Simulation summary

Compound, Space group, Functional, Result
monoclinic Cu2GeSTe2, Cm, OFR2, density of states within about 0.4 eV of the Fermi level 0.319 states/eV per atom
Zr4V4SiGe3, I4mm, r2SCAN, density of states within about 0.4 eV of the Fermi level 0.472 states/eV per atom
monoclinic Sc3Te2S2, C2/m, r2SCAN, density of states within about 0.4 eV of the Fermi level 0.326 states/eV per atom; shear modulus (Hill average) 37.32 GPa; Young's modulus (Hill average) 92.84 GPa; Poisson's ratio (Hill average) 0.244; longitudinal speed of sound in a polycrystal 4.937 km/s; transverse speed of sound in a polycrystal 2.873 km/s
monoclinic Cd6STe5, C2/m, HSE06, density of states within about 0.4 eV of the Fermi level 0.261 states/eV per atom
orthorhombic NbReMo2Se8, Pmm2, HSE06+D3(BJ), density of states within about 0.4 eV of the Fermi level 0.265 states/eV per atom
trigonal Sc2ZrTiIn2, P-3m1, optB86b-vdW, density of states within about 0.4 eV of the Fermi level 1.041 states/eV per atom; spin polarisation near the Fermi level 9.25 %; largest spin moment on one atom 1.218 μB
trigonal Ru3TiAl2, P-3m1, AM05, density of states within about 0.4 eV of the Fermi level 0.639 states/eV per atom; energy of mixing from RuAl and RuTi in the Pm-3m structure -52.25 meV/atom
CaCdSi, P4/nmm, BEEF-vdW, density of states within about 0.4 eV of the Fermi level 0.224 states/eV per atom